DFT results

According to r2SCAN meta-GGA, BaPdN (P4_2/mmc, #131) has a volume-normalized absorption cross section of a small nanosphere in water (400–700 nm) of 15 μm²/μm³ and a volume-normalized absorption cross section of a small nanosphere in water (700–1350 nm) of 18 μm²/μm³. At the r2SCAN meta-GGA level, La4RhPt3 (Pmm2, #25) shows a volume-normalized absorption cross section of a small nanosphere in water (400–700 nm) of 14 μm²/μm³ and a volume-normalized absorption cross section of a small nanosphere in water (700–1350 nm) of 7.9 μm²/μm³. According to r2SCAN meta-GGA, LaPt3Ge2 (P6_3/mmc, #194) has a volume-normalized absorption cross section of a small nanosphere in water (400–700 nm) of 20 μm²/μm³ and a volume-normalized absorption cross section of a small nanosphere in water (700–1350 nm) of 5.6 μm²/μm³. At the r2SCAN+U level, CaNiO3 (R-3c, #167) shows a volume-normalized absorption cross section of a small nanosphere in water (400–700 nm) of 29 μm²/μm³ and a volume-normalized absorption cross section of a small nanosphere in water (700–1350 nm) of 10 μm²/μm³.